- low-density non-crystalline InGaZnO4 (mass density 4.75 g/cm³), O atom (bonded to 3 In; 3.41 Å from the defect) at an O vacancy (charge +2; the missing O was bonded to 1 In, 1 Ga and 1 Zn; nearest metals Ga at 2.1 Å, In at 2.5 Å, Zn at 2.5 Å, In at 3.3 Å and Ga at 3.4 Å): HSE06 on r²SCAN geometries (remark: such values missed their lab check; a learned potential made the glass) C_Q (e²qQ/h) of ¹⁷O -4.57 MHz